{"compound": "InGaTe3", "space_group": "Cc", "method": "GGA-PBEsol", "strength of the strongest infrared line [km/mol per formula unit]": 130, "strength per volume of all the infrared lines [km/mol per Å³]": 4.54, "share of the strongest infrared line in the strength of all [%]": 17, "highest vibration at Γ, without the longitudinal shift [cm⁻¹]": 216}
{"compound": "lithium iron fluoride (Li3FeF6)", "space_group": "R-3", "method": "r²SCAN", "strength of the strongest infrared line [km/mol per formula unit]": 639, "strength per volume of all the infrared lines [km/mol per Å³]": 32.36, "share of the strongest infrared line in the strength of all [%]": 19, "highest vibration at Γ, without the longitudinal shift [cm⁻¹]": 559}